With DFT-HSE06, we obtain for LiAg3Mn2O6 (C2/m, #12) a largest sphere-integrated Mn moment magnitude of 2.69 μ_B.
Calculations on NaTiVF6 (C2/c, #15) with r2SCAN+U yield a site-averaged Ti spin moment (incl. induced contributions) of 1 μ_B and a site-averaged V spin moment (incl. induced contributions) of 3 μ_B.
Calculations on BaB2O3(OH)2 (P2/c) with DFT-r2SCAN yield an effective hole mass parallel to a of 0.80 m_0 and a hole effective mass along the c axis of 8.7 m_0.
With r2SCAN + spin-orbit coupling, we obtain for C4H20B6N2O14 (P-1, #2) a valence-band spin splitting of 0.00 meV, a coefficient α of the SOC-induced valence-band spin splitting of 0.00 eV Å, a conduction-band spin splitting of 0.00 meV and a spin-splitting parameter α of the conduction band of 0.00 eV Å.
Calculations on CuOsCl6 (C2/m, #12) with r2SCAN+rVV10 yield a net magnetization of 0.0 μB/atom.
With r2SCAN+rVV10, we obtain for Ba3La3YSe8 (R-3m, #166) a N(EF) of 0.33 per eV per atom.
With r2SCAN shifted to the HSE06 gap, we obtain for LiTl2SbO6 (R3, #146) a RI at 589 nm (polarization ⊥ c) of 2.36 and an index of refraction for c-polarized light (589 nm) of 2.25.
Calculations on Sr5Ir2Ga5 (C2/m) with DFT-r2SCAN yield a hyperbolic bandwidth of 0.00 eV and an average imaginary part of the interband relative permittivity (800–2500 nm) of 32.
With DFT-r2SCAN, we obtain for Hf2RuRh (Fm-3m) a mean atoms-in-molecules (AIM) basin volume for Hf of 13.1 Å^3, a mean atoms-in-molecules (AIM) basin volume for Ru of 21.3 Å^3 and a mean atoms-in-molecules (AIM) basin volume for Rh of 20.6 Å^3.
With DFT-r2SCAN, we obtain for HfZrRh2 (Amm2) a principal component of the electric field gradient at the hafnium site of 8.59 ×10²¹ V/m², a ηQ(Hf) of 0.70, a magnitude of the Hf quadrupole coupling constant of 700 MHz, a max. NQR freq. (Hf) of 142 MHz, a principal component of the electric field gradient at the zirconium site of 4.26 ×10²¹ V/m² and a ηQ(Zr) of 0.74.
Calculations on Tl3RuO7 (Pbam, #55) with DFT-HSE06 yield a theoretical energy band gap of 0.2 eV.
Calculations on Ba2YMnS5 (Cmc21, #36) with r2SCAN+rVV10 yield a net magnetization of 0.0 μB/atom.
Calculations on Au(SeH)Se (C2/m, #12) with r2SCAN+rVV10 yield an interband absorption onset energy of 1.04 eV, an αs (opaque sample) of 61 %, a daylight transmittance of a 10 nm film of 32 %, a hyperbolic bandwidth of 0.00 eV and an average imaginary part of the interband relative permittivity (800–2500 nm) of 2.6.
Calculations on MnFe2F8 (I-42m, #121) with r2SCAN+U yield a volume per atom of 11 Å3/atom.
With DFT-r2SCAN, we obtain for ordered MgGa0.5Al4.5 (P4/mmm, #123) a hyperbolic bandwidth of 0.00 eV and an average imaginary part of the interband relative permittivity (800–2500 nm) of 76.
With DFT-HSE06, we obtain for C10H10N4O (P-1, #2) a theoretical energy band gap of 3.8 eV.
Calculations on FeGeO3 clinopyroxene (C2/c, #15) with r2SCAN+U yield an average partial charge on iron by Bader partitioning of 1.51 e, an average partial charge on germanium by Bader partitioning of 2.45 e and an average partial charge on oxygen by Bader partitioning of -1.32 e.
Calculations on SrIn2I8 (C2/m, #12) with r2SCAN+rVV10 yield a first-neighbor distance r(In–I) of 2.69 Å and a first-neighbor distance r(Sr–I) of 3.27 Å.
With DFT-r2SCAN, we obtain for La5In4 (C2/m, #12) a volume magnetization μ0M of 0.047 T and a spin polarization at the Fermi level of 47 %.
With r2SCAN+rVV10, we obtain for BiOAt (P4/nmm) a mh* (ab plane) of 0.36 m_0 and a hole effective mass along the c axis of 8.8 m_0.
With DFT-r2SCAN, we obtain for Ba6Ni25S27 (Pm-3m, #221) a d ln μ/d ln V of the magnetic moment μ of 4.13 and a bulk modulus of elasticity of 69.6 GPa.
With r2SCAN+rVV10, we obtain for K2HfI2Br4 (I4/mmm, #139) an in-plane electron effective mass m*ab of 2.1 m_0 and an electron m* (∥ c) of 0.79 m_0.
With DFT-r2SCAN, we obtain for CsGaBP2O8(OH) (P21/c, #14) an E_hull of 0.0 meV per atom, a cohesive energy Ec of 5.28 eV/atom and a D_calc of 3.67 g/cm³.
Calculations on ScAlCr2O6 (R3, #146) with r2SCAN+U yield a first-neighbor distance r(Al–O) of 1.89 Å, a first-neighbor distance r(Cr–O) of 1.97 Å and a first-neighbor distance r(Sc–O) of 2.02 Å.